Computed values

gaseous P(NCO)3 by PBE0-D3(BJ) → P-L bond length (L bound through N) 1.691 Å, partial charge on the central P from IAO population analysis 1.09 e, Bader partial charge on the P centre 2.23 e